First-principles data

SrAgSb (#194) (temperature: 600, bands: hse06, carriers: electrons, doping: 19) was studied in AMSET without the carriers' screening of phonons (r2SCAN's bands fitted to HSE06's, with spin-orbit coupling), where its AMSET thermopower at n = 10¹⁹ cm⁻³ and T = 600 K equals -354 μV K⁻¹. Within AMSET without the carriers' screening of phonons (r2SCAN's bands fitted to HSE06's, with spin-orbit coupling), LiSrBi (P63/mmc) (temperature: 600, bands: hse06, carriers: electrons, doping: 19) is found to have an AMSET thermopower at n = 10¹⁹ cm⁻³ and T = 600 K of -398 μV K⁻¹.